DFT-r2SCAN gives Sn [I41/amd] (β-tin type, [100] shear on (010), remaining stresses relaxed to zero) a shear modulus (at small strain) of 30 GPa.
r2SCAN+rVV10//rev-vdW-DF2 gives solid Pd(C10H5F7NO)2 (C10H5F7NO has SMILES [O-]C(=Cc1ccccn1)C(F)(F)C(F)(F)C(F)(F)F) (molecular solid, P21/c, 2 f.u. per primitive cell) (remark: the same calculation in rev-vdW-DF2 missed its lab check on differences between like compounds; melting and decomposition are ignored; a very soft mode may overstate the entropy and pressure) a log10 of the vapor pressure in Pa (25 °C) of -13.0, a log10 of the vapor pressure in Pa (175 °C) of -2.4, a log10 of the vapor pressure in Pa (225 °C) of -0.3, a log10 of the vapor pressure in Pa (275 °C) of 1.4 and a sublimation temperature at a vapor pressure of 1 Torr of 572 K.
DFT (LDA) gives wurtzite GaN co-doped with Ca (4.17% of cation sites) and Sn (4.17% of cation sites) (stress-free, single Ga44Ca2Sn2N48 special quasirandom structure, collective polarization reversal through the hexagonal-BN-like intermediate) (remark: the same calculation in r2SCAN+rVV10 missed its lab check; real films switch at far lower fields) an intrinsic coercive field from the path's steepest slope (forward) of 38.6 MV/cm and an intrinsic coercive field from the path's steepest slope (backward) of 38.2 MV/cm.
LAK on r2SCAN geometries gives an O atom (of a hydroxyl; neighbours Zn at 2.00 Å (which has 4 O), Zn at 2.08 Å (5 O), In at 2.30 Å (6 O); H at 0.976 Å; 0.98 Å from the defect) at interstitial H (charge -1; as a hydroxyl; nearest metals Zn at 2.4 Å, Zn at 2.5 Å, In at 2.7 Å, In at 2.8 Å and In at 3.0 Å) in a-In-Zn-O (cation ratio In:Zn = 2:1) (remark: such values missed their lab check; a learned potential made the glass; metals trap two of the electrons, and in HSE06 such forms are almost never as stable as charge +1; includes a lasting rearrangement of the glass) a quadrupole coupling C_Q of ¹⁷O of -6.22 MHz and a field-gradient asymmetry η of 0.40.